Computed values

Formula & Space group & System & Theory & Result \\
\hline
MnCo3Ga4 & I4/mmm & - & r2SCAN & highest magnetic moment on any atom 2.90 μ_B; μ0M 0.00 T; spin polarization ratio at the Fermi energy (absolute value) 0.00 %; min(E_non-FM) − EFM -35 meV per magnetic atom \\
ordered Hf0.5Ti0.5N & R-3m & - & linear response in r2SCAN & electron-phonon mass enhancement parameter λ at the r2SCAN level 0.79 \\
BaYCuFeO5 & P4mm & - & r2SCAN & highest magnetic moment on any atom 3.56 μ_B; μ0M 0.00 T; min(E_non-FM) − EFM -153 meV per magnetic atom \\
magnesiochromite (MgCr2O4) & - & (100) facet & PBEsol & γ_surf 1.44 J/m^2 \\
Ag4Hg3Sn2Se9 & P1 & - & r2SCAN+rVV10 & magnetization M 0.00 μB per atom \\
RbMo3S3 & P63/m & - & r2SCAN & formation energy per atom -0.96 eV per atom \\
Ce3CoGe3 & Imm2 & double counting: following, bands: pbesol, kelvin: 600 & PBEsol+DMFT at 600 K with no 4f levels on trivalent Ce, paramagnetic & DMFT-calculated electronic gap of the paramagnet 0.0 eV; effective mass enhancement from dynamical mean-field theory 1.13; Sommerfeld coefficient γ per formula unit from DMFT 13.6 mJ/(mol K²); largest screened local moment along one axis from paramagnetic DMFT 0.23 μ_B; largest equal-time local moment along one axis in DMFT 1.35 μ_B \\
CeCu2Si2 & I4/mmm & - & r2SCAN & magnetization M 0.00 μB per atom \\
GdBiO3 & Pnma & - & r2SCAN & volume per atom 15.6 Å³ per atom \\
ZnBeGe2N4 & I-42m & - & AFQMC on cohesion (against r2SCAN) & change in cohesive energy on going from DFT to auxiliary-field QMC 0.04 eV per atom \\
rock-salt LaN (210) surface & Fm-3m & - & r2SCAN & γ_surf 0.87 J/m^2 \\
CuVAs2S6 & P1 & - & spin-polarised G₀W₀@HSE06 (with r2SCAN+U's spin-orbit coupling added) & energy separation between spin-up and spin-down conduction band minima from one-shot GW on HSE06 with spin-orbit interaction 0.00 eV; G0W0(HSE06) quasiparticle gap including SOC 1.71 eV; separation between the CBM and the lowest empty d state in spin-orbit-corrected one-shot GW starting from HSE06 0.00 eV \\
CaAu6Bi2 & P3m1 & - & r2SCAN & magnetization M 0.00 μB per atom \\
Cu2MoSe4 & I-42m & - & r2SCAN & volume per atom 24.5 Å³ per atom \\
Hf3Nb2Ga3 (10-11) surface & P63/mcm & - & r2SCAN & γ_surf 2.33 J/m^2 \\
Gd3NCl6 & P-1 & - & r2SCAN+rVV10 & formation energy per atom -2.57 eV per atom \\